monoclinic AuCuRb2Te2 in C2/m, #12 | PET-OMat-S+D3(BJ) (machine-learned potential) | bulk modulus: 15 GPa
In2BiSbO8 in Immm | PBEsol | bulk modulus: 160 GPa
BiOF in R-3m | r2SCAN | bulk modulus: 79 GPa
cubic GaIr7 in Fm-3m, #225 | PET-MAD-S 1.6 (machine-learned potential) | bulk modulus: 271 GPa
tetragonal FePt2Zn in P4/mmm, #123 | PBEsol | bulk modulus: 217 GPa
monoclinic Cr3W2 in C2/m, #12 | r2SCAN | bulk modulus: 286 GPa
tetragonal AgBiIn2Se2 in I-4m2, #119 | PBEsol | bulk modulus: 46 GPa
tetragonal Cu2FeZn in P4/mmm, #123 | PBEsol (remark: doubtful) | bulk modulus: 154 GPa
monoclinic Ge5Pb2Sn7 in Cm, #8 | PET-MAD-S 1.6 (machine-learned potential) | bulk modulus: 45 GPa
tetragonal BrCl5Cs2Sn in I4mm, #107, with the lattice vectors of Cs2GeCl5Br | PET-MAD-S 1.6 (machine-learned potential) | bulk modulus: 15 GPa
monoclinic Ga2S7Si2 in C2/m, #12 | SevenNet-0 (machine-learned potential) | bulk modulus: 37 GPa
In2Ga2BAs5 in R3m | MACE-MPA-0 (machine-learned potential) | bulk modulus: 61 GPa